Compound & Symmetry & System & Theory & Computed bandgap energy [eV] \\
\hline
Pt3Ti & I4/mmm & (100) surface, 9.7 Å film & HSE06 & 0.00 \\